First-principles data

At the DFT-HSE06 level, calcium mercury bromide (CaHgBr2) (R-3m, No. 166) shows a calculated bandgap energy of 3.75 eV.
At the r2SCAN+U shifted to the HSE06 gap level, Sr2CoSbO6 (I4/mmm, No. 139) shows a lowest photon energy with direct absorption coefficient α_dir ≥ 1 μm⁻¹ of 3.09 eV, a calculated absorption edge offset above Eg of 0.31 eV, a lowest photon energy with direct absorption coefficient α_dir ≥ 10 μm⁻¹ of 3.46 eV, a direct contribution to the absorption coefficient at 589 nm of 0.00 per μm and a theoretical maximum power conversion efficiency of a 0.5 μm thick solar cell from direct absorption of 3.7 %.
At the r2SCAN+U level, thorium uranium oxide (ThU8O18) (P-1, No. 2) shows a formation energy from the elements of -3.75 eV per atom.
At the DFT-r2SCAN level, barium calcium molybdenum nitride (Ba3Ca3Mo2N8) (P212121, No. 19) shows a cell volume per atom of 18.2 Å3/atom.
At the DFT-r2SCAN level, intermetallic LaV2Fe9 (R-3m, No. 166) shows a bulk modulus of 126 GPa.
According to r2SCAN+rVV10 shifted to the HSE06 gap, K3MgIn3Br8 (R-3m) has a zero-frequency electronic refractive index of 1.88, an optical permittivity ε_opt of 3.52, a refractive index n (λ = 589 nm) of 1.95, a long-wavelength birefringence of 0.051, a birefringence (λ = 589 nm) of 0.059 and a νd of 16.
According to DFT-r2SCAN, intermetallic Zr2AgAl (Pmmm, No. 47) has a lightness in the CIE L*a*b* color space of 78, a redness (a*) of 0.00, a CIELAB b* (+ yellow, − blue) of 4 and a C* (CIELAB color) of 4.
According to DFT-r2SCAN, Hf3NiSb7 (Pnma) has a nearest-neighbour Ni–Sb distance of 2.58 Å and a nearest-neighbour Hf–Sb distance of 2.94 Å.
According to r2SCAN+rVV10, plutonium hafnium chloride (PuHfCl6) (C2/m, No. 12) has a magnetic moment per atom of 0.75 μ_B/atom.
At the DFT-r2SCAN level, intermetallic Nb2Co2Zn (P4/mbm, No. 127) shows a lightness in the CIE L*a*b* color space of 80, a redness (a*) of 0.00, a CIELAB b* (+ yellow, − blue) of -1 and a C* (CIELAB color) of 1.
At the r2SCAN+rVV10 level, strontium gallium arsenide (Sr3GaAs3) (Cmce, No. 64) shows a distance to the convex hull of 0.0 meV/atom, a cohesive energy of the solid of 3.81 eV per atom and a mass per unit volume of 4.66 g/cm3. In the lab, Sr3GaAs3 (orthorhombic) shows a density of 4.63 g/cm³ (200 K, X-ray density).
At the DFT-r2SCAN level, intermetallic ScMg2Au3 (P4/mmm, No. 123) shows a modulus of elasticity in shear of 37.0 GPa, a Young's modulus (Y) of 98.3 GPa, a Poisson ratio (ν) of 0.33, a mass per unit volume of 10.4 g/cm3, an incompressibility K of 94.6 GPa and a universal anisotropy index (5G_V/GR + KV/KR − 6) of 1.2.
According to r2SCAN+rVV10 shifted to the HSE06 gap, BaCaAsF (P4/nmm, No. 129) has a calculated absorption edge offset above Eg of 0.25 eV, a lowest photon energy with direct absorption coefficient α_dir ≥ 10 μm⁻¹ of 2.76 eV, a direct contribution to the absorption coefficient at 589 nm of 0.00 per μm and a theoretical maximum power conversion efficiency of a 0.5 μm thick solar cell from direct absorption of 12.1 %.
According to DFT-r2SCAN, Na3Sc3IrO8 (R-3m) has a formation energy from the elements of -2.64 eV per atom.
According to DFT-r2SCAN, intermetallic UNi2In (Fm-3m, No. 225) has an imaginary part of the interband dielectric function at 3 eV of 9.2 and an imaginary part of the interband dielectric function at 5 eV of 11.
According to DFT-r2SCAN, intermetallic IrGaAl (Pnma, No. 62) has an Ir 5d projected DOS at the Fermi level (states/eV per Ir atom) of 0.21, a Ga 4s projected DOS at the Fermi level (states/eV per Ga atom) of 0.017, a Ga 4p projected DOS at the Fermi level (states/eV per Ga atom) of 0.10 and an Al 3p projected DOS at the Fermi level (states/eV per Al atom) of 0.11.
According to DFT-r2SCAN, intermetallic Mn3Co2 (R-3m, No. 166) has a ρλ along the worst axis of 20.9 ×10⁻¹⁶ Ω m².
At the DFT-r2SCAN level, yttrium nickel germanide (YNiGe2) (Immm, No. 71) shows a number of electrons in occupied 4p states per Ge atom of 2.9 and a normalized first moment of the occupied Ge 4p projected density of states about EF of -3.41 eV.
At the r2SCAN+rVV10 level, BaAu2SbSe4 (I222, No. 23) shows a nearest-neighbour Au–Se distance of 2.45 Å, a nearest-neighbour Sb–Se distance of 2.66 Å and a nearest-neighbour Ba–Se distance of 3.40 Å.
According to r2SCAN+rVV10, CsGdZnTe2Se (Cmcm, No. 63) has a splitting between the top valence band and the next same-spin band of 0.00 eV.
According to DFT-r2SCAN, MoCr2Pd9 (P4/mmm) has a g(EF) of 0.99 per eV per atom.
At the DFT-r2SCAN level, bismuth zinc sulfide (Bi2ZnS4) (C2/m, No. 12) shows a formation energy from the elements of -0.52 eV per atom.
According to DFT-r2SCAN, intermetallic YCo2Sn2 (P21/m, No. 11) has a Fermi-level DOS including spin-orbit effects of 0.50 per eV per atom.
At the r2SCAN + spin-orbit coupling level, CsKTeF6 (P3, No. 143) shows a valence-band spin splitting Δv of 0.00 meV, a CB spin splitting of 42 meV and a SOC-induced spin-splitting parameter α (conduction band) of 0.31 eV Å.